tetragonal Cs<sub>2</sub>PdBr<sub>4</sub> (cesium tetrabromopalladate(II)) [P4/mmm], Te-on-Br substitution, sublattice concentration 1/16 by GGA-PBEsol => net spin magnetisation per cell 1 Bohr magnetons, highest spin moment of any atom 0.411 Bohr magnetons
LaH2F [P6/mmm] by GGA-PBEsol => lattice constant a 4.143 Å, c-axis lattice parameter 4.614 Å, crystal density 3.872 g/cc, mean nearest-neighbour distance 2.350 Å, average distance between La and its 8 nearest neighbours 2.371 Å
monoclinic SnSi<sub>2</sub>Ge<sub>3</sub> [Cm], Ta-on-Sn substitution, sublattice concentration 1/5 by GGA-PBEsol => net spin magnetisation per cell 1 Bohr magnetons, highest spin moment of any atom 0.536 Bohr magnetons
tetragonal NaAg<sub>2</sub>CuI<sub>4</sub> [P-42m] by GGA-PBE => ⟨ε<sub>∞</sub>⟩ 4.603
monoclinic ordered In<sub>0.8</sub>Ga<sub>0.2</sub>P [Cm] by GGA-PBE => lattice constant a 7.188 Å, unit-cell parameter b 4.154 Å, c-axis lattice parameter 17.14 Å, crystal density 4.482 g/cc, mean nearest-neighbour distance 2.517 Å, average distance between In and its 4 nearest neighbours 2.563 Å
monoclinic ordered Hf<sub>0.125</sub>Ti<sub>0.875</sub>Si [Pm] by GGA-PBEsol => formation energy from the elements -0.9 eV atom⁻¹
orthorhombic MnOF [Pnma], 2D sheet, 1L by PBE+U => valence band maximum below the vacuum level 7.6 eV
CsBSe3 [P21/c], (001) surface, 8.9 Å film by PBE0@PBE => EA 2.2 eV
monoclinic NaLi<sub>2</sub>Sc<sub>3</sub>N<sub>3</sub>Cl<sub>3</sub> [Cm] by GGA-PBEsol => transverse sound velocity v<sub>t</sub> of the polycrystalline aggregate 3.471 km/s, Θ<sub>D</sub> (elastic) 469.3 K
NbSiC2 [P3m1], (11-20) surface, 4.8 Å film by GGA-PBEsol => electronic DOS in a window of about ±0.2 eV centered on the Fermi energy 0.355 states/eV per atom
monoclinic WSSe [Cm], 2D sheet, 1L by r2SCAN+rVV10 (remark: doubtful) => EA 4.0 eV
MgCdTe2 [I-42d], (110) surface, 9.1 Å film by PBE0@PBE => EA 3.0 eV